DFT results

formula  space group  case  functional  remark  E_form [eV/atom]  lab value
orthorhombic Na2NiO2  Immm, #71  -  DFT (PBEsol)  -  -1.23  -
MnV2O6  C2/c  -  PBE+U  -  -2.33  MnV2O6 (C2/m): formation enthalpy -477.9 kcal/mol (powder, 298.15 K, from the elements, solution calorimetry)
PtSe  P42/mmc  -  r2SCAN meta-GGA  -  -0.38  -
GaAlSbBi  P3m1  -  WC  -  -0.01  -
tetragonal Ni5Ga2Al3  P4/mmm, #123  -  DFT (PBEsol)  doubtful: it includes the strain energy of another functional's geometry  -0.57  -
YGe2TaO6  Fm-3m  -  DFT (PBEsol)  -  -1.98  -
ScYTa2O8  C2  -  revPBE  doubtful: it includes the strain energy of another functional's geometry  -3.12  -
KBiHf2O6  I-42m  -  DFT (PBEsol)  -  -2.67  -
Bi2SbS3  P-3m1  -  PET-OMat-S (machine-learned potential)  -  -0.05  -
hexagonal ScFeGe  P-62m, #189  -  PW91  doubtful: it includes the strain energy of another functional's geometry  -0.55  -
hexagonal SnO2  P6222, #180  -  DFT (PBE)  doubtful: it includes the strain energy of another functional's geometry  -1.16  SnO2 (tetragonal, P42/mnm): formation enthalpy -581 kJ/mol (293 K)
PtNiSi2  Pmn21  -  TPSS  doubtful: it includes the strain energy of another functional's geometry  -0.56  -
monoclinic Cr3MnS4  P2/m, #10  -  PET-OMat-S (machine-learned potential)  not the ground state  -0.51  -
trigonal Mo2SSe2Te  P3m1, #156  -  DFT (PBE)  doubtful: it includes the strain energy of another functional's geometry  -0.56  -
rhombohedral Hf4MoN5  R-3m, #166  -  MACE-MPA-0 (machine-learned potential)  -  -1.50  -
orthorhombic BaSnO3  Imma, #74  relaxed from Imma  DFT (PBEsol)  -  -2.30  -
orthorhombic CoCuSi2  Pmn21, #31  -  MACE-MPA-0 (machine-learned potential)  -  -0.23  -
rhombohedral In6TeO12  R-3, #148  -  DFT (PBE)  doubtful: it includes the strain energy of another functional's geometry  -1.34  -
rhombohedral ScAlN2  R-3m, #166  -  AM05  -  -1.78  -
LiNbO3-type ZnTiO3  R3c  -  MACE-MPA-0+D3(BJ) (machine-learned potential)  -  -2.55  ZnTiO3 (R-3): formation enthalpy -309.1 kcal/mol (298 K)
Ba2Sb  I4/mmm  -  PET-OMAD-S (machine-learned potential)  -  -0.86  -
cubic RbTlPtI6  F-43m, #216  -  PET-OMat-S (machine-learned potential)  -  -0.72  -
tetragonal Ge2SnSiN4  I-4, #82  -  r2SCAN meta-GGA  doubtful  0.25  -
rhombohedral Fe2Ag4GaSi  R-3m, #166  -  DFT-LDA  doubtful: it includes the strain energy of another functional's geometry  0.39  -